Computed values

optPBE-vdW run on Mg2Au4SeS7 [P1] (remark: doubtful: it includes the strain energy of another functional's geometry) finished: E_form = -0.5 eV atom⁻¹
PBEsol run on B20 PtAl, +1.2% uniaxial strain along [111] finished: N(E) within ~0.2 eV of EF = 0.204 states/eV per atom, strain energy = 1.330 meV atom⁻¹, uniaxial stress σ (positive in tension) = 2.424 GPa
M08-HX run on LaBN2 [R-3m], -0.75% biaxial strain in the (10-10) plane finished: computed direct gap Eg,dir = 6.570 eV
PET-OMat-S (machine-learned potential) run on Cu3ZnGa2 [P4/mmm] finished: lowest optical phonon frequency at Γ (imaginary shown as negative) = 76.67 cm⁻¹
r²SCAN run on hexagonal-diamond Ge [P63/mmc, #194], -2% uniaxial strain along [1-100] finished: mean lateral strain ε_lat = 0.340 %
r²SCAN+D3(BJ) run on Hf3SSe5 [R3, #146] finished: effective mass of electrons = 0.51 m_0
PBEsol run on Ga5N2PSbAs [Cm, #8] finished: avg. 1NN shell distance (Ga site) = 2.158 Å
MACE-MPA-0 (machine-learned potential) run on ordered CaSn0.5Ge0.5Se2 [P2/m, #10], -1.5% biaxial strain in the (001) plane finished: strain energy = 2.997 meV atom⁻¹, half-trace of the in-plane stress tensor (compression negative) = -1.222 GPa